First-principles data

Compound; Space group; Method; Refractive index at long wavelengths; Electronic permittivity; Refractive index at 589 nm; Birefringence at long wavelengths; Birefringence at 589 nm; Abbe number
Cs₂ZrI₂Br₄; I4/mmm; r²SCAN+rVV10 shifted to the HSE06 gap; 1.98; 3.94; 2.08; 0.068; 0.101; 12
manganese tantalum oxide (Mn₂Ta₂O₇); C2/m; r²SCAN+U shifted to the HSE06 gap; 1.92; 3.70; 1.96; 0.061; 0.069; 30